Simulation summary

| Formula | Space group | Case | experiment | Theory | Remark | Result |
|---|---|---|---|---|---|---|
| HfGa2Al | P-3m1 | - | - | r2SCAN | - | density 8.56 g/cm³; energy above competing phases 64 meV/atom; cohesive energy 4.29 eV/atom; states at Fermi level 0.37 per eV per atom |
| KNaIr₄Zn₂Ge₄ | P4mm, #99 | - | - | r²SCAN+rVV10 | - | formation energy -0.30 eV per atom |
| In₃GaO₆ | Pna2₁, #33 | (120) slab | - | r2SCAN | - | ionization potential 6.54 eV |
| ZnTi₂O₄F₂ | C2, #5 | (001) slab | - | r2SCAN | - | surface energy 0.73 J/m² |
| Li3TaO4 | P2/c | - | - | r2SCAN | - | net magnetic moment 0.00 μB per atom |
| LiHgZn₂AlS₅ | P1, #1 | P incorporated on the S sublattice | - | the study of a defect (r²SCAN+rVV10, along one configuration coordinate) | - | room-temperature width of the acceptor's emission band 0.37 eV; defect's Huang-Rhys factor 15.3 |
| TaNb | Cmmm, #65 | (021) slab | - | r2SCAN | - | surface energy 2.61 J/m² |
| Mo₃B | Cmcm, #63 | - | - | r2SCAN | - | shear modulus 118 GPa; Young's modulus 312 GPa |
| BiTa₃O₉ | P2₁/m, #11 | - | - | HSE06 | - | calculated band gap 4.29 eV |
| MgCd₂BeS₄ | Pmn2₁, #31 | - | - | HSE06 | - | calculated band gap 3.26 eV |
| Bi₂Sb₄O₁₃ | C2/c, #15 | - | - | r2SCAN | - | density 7.73 g/cm³; energy above competing phases 40 meV/atom; cohesive energy 4.16 eV/atom |
| CuMgBeInTe4 | Pc | - | - | r²SCAN+rVV10 | - | bulk modulus 50 GPa |
| YBiSn₂O₇ | Imma, #74 | - | - | r²SCANh | - | volume 13.1 Å³ per atom |
| Mg₄Ni₃O₈ | I4/mmm, #139 | (110) slab | - | r2SCAN | may be polar | surface energy 1.19 J/m² |
| KLaO₂ | P6₃/mmc, #194 | - | KLaO2 (α-NaFeO2 type, R-3m): density = 4.72 g/cm³ (X-ray density) | r2SCAN | - | density 4.68 g/cm³; energy above competing phases 9 meV/atom; cohesive energy 5.47 eV/atom |
| Mg₁₅Te₄Se₁₁ | P2₁, #4 | - | - | r2SCAN | - | net magnetic moment 0.00 μB per atom |
| BaSn2O5 | C2/c | (100) surface | - | HSE06, as a correction to r²SCAN | - | ionisation energy by HSE06 at the most stable face 4.58 eV; electron affinity by HSE06 1.44 eV |
| ThCu₄Cd | F4̄3m, #216 | (110) slab | - | r2SCAN | - | surface energy 1.53 J/m² |
| Ca₈(HTe)(OH)₁₅ | Cm, #8 | - | - | r²SCAN+rVV10 | - | exfoliation energy 13.0 meV/Å² |
| LuCu₃O₆ | C2/m, #12 | (001) slab | - | r²SCAN+U+rVV10 | - | surface energy 0.62 J/m² |
| Be2Ga5P5Se2 | Pmn21 | - | - | HSE06 | - | calculated band gap 2.25 eV |
| MnTcSi₁₄N₃₂ | P1̄, #2 | - | - | r2SCAN | - | bulk modulus 338 GPa |
| Ta2Nb3Ni17TlSb2 | P4/mmm | - | - | r2SCAN | - | density 9.87 g/cm³; energy above competing phases 49 meV/atom; cohesive energy 5.10 eV/atom; states at Fermi level 0.42 per eV per atom |
| AgCd11Zn4Te15Br | Cm | no spin | - | HSEsol | - | calculated band gap 1.41 eV |